Calculated properties

Compound & Space group & Functional & Remark & ΔH_mix relative to TaAsSe (Immm) and NbAsSe (Immm) [meV atom⁻¹] \\
\hline
monoclinic TaNbAs2Se2 & C2/c & AM05 & doubtful: it includes the strain energy of another functional's geometry & -1.683 \\
monoclinic Ta3NbAs4Se4 & C2 & AM05 & doubtful: it includes the strain energy of another functional's geometry & -1.494 \\